First-principles data

* intermediate in the aqueous oxidation of the Si-Si bond of SiH(OH)2-SiH3 (a cluster model of silicon) by H2O2 with NH3, 3 further explicit waters, etchant at 1 mol/L, its parts already together, multistep oxidation; at this point: adduct: B3LYP-D4/C-PCM Si-Si distance (bond to the leaving group) 2.381 Å
* the third transition state in the aqueous cleavage of the Si-Si bond of Si(OH)3-Si(OH)3 (a cluster model of silicon) by F⁻, 3 further explicit waters, etchant at 1 mol/L, associative path; at this point: H transfer: B3LYP-D4/C-PCM Si-Si distance (bond to the leaving group) 3.851 Å, magnitude of the imaginary frequency 794 cm-1
* the intermediate in the aqueous cleavage of the Si-Si bond of SiF3-Si(OH)3 (a cluster model of silicon) by water, 3 further explicit waters, in pure water, associative path; at this point: adduct: B3LYP-D4/C-PCM Si-Si distance (bond to the leaving group) 2.345 Å, Si-O distance (new bond) 1.695 Å, angle between the new bond and the bond to the leaving group 120 degrees
* first transition state in the aqueous cleavage of the Si-Si bond of SiF-Si at a corner of a ten-atom cage cut from silicon and capped with H, as on a (111) face (a cluster model of silicon) by acid hydrolysis with H3O⁺, 3 further explicit waters, etchant at 1 mol/L, associative path; at this point: Si-O forms and H transfer: B3LYP-D4/C-PCM Si-Si distance (bond to the leaving group) 2.427 Å, magnitude of the imaginary frequency 45 cm-1, Si-O distance (forming bond) 1.926 Å, angle between the forming bond and the bond to the leaving group 84 degrees
* the third transition state in the aqueous cleavage of the Si-Si bond of SiH(OSiH3)2-SiH3 (a cluster model of silicon's native oxide) by water (helped by NH3), 3 further explicit waters, etchant at 1 mol/L, associative path; at this point: H transfer: B3LYP-D4/C-PCM Si-Si distance (bond to the leaving group) 4.091 Å, magnitude of the imaginary frequency 727 cm-1
* second intermediate in the aqueous cleavage of the Si-Si bond of SiH(OH)2-SiH3 (a cluster model of silicon) by F⁻ with NH4⁺, 3 further explicit waters, etchant at 1 mol/L, its parts already together, associative path; at this point: with the bond broken and a new group on the center: B3LYP-D4/C-PCM Si-Si distance (bond to the leaving group) 4.204 Å, Si-F distance (new bond) 1.622 Å, angle between the new bond and the bond to the leaving group 148 degrees
* the intermediate in the aqueous cleavage of the Si-Si bond of SiH3-SiH3 (a cluster model of silicon) by HF, 6 further explicit waters, etchant at 1 mol/L, associative path; at this point: adduct: B3LYP-D4/C-PCM Si-Si distance (bond to the leaving group) 2.348 Å, Si-F distance (new bond) 1.891 Å, angle between the new bond and the bond to the leaving group 92 degrees
* third transition state (TS3) in the aqueous cleavage of the Si-Si bond of SiF₃-SiH₂OH, a cluster model of silicon, by OH⁻, 3 further explicit waters, etchant at 1 mol/L, associative path; at this point: 3 H transfers: B3LYP-D4/C-PCM Si-Si distance (bond to the leaving group) 4.897 Å, magnitude of the imaginary frequency 813 cm-1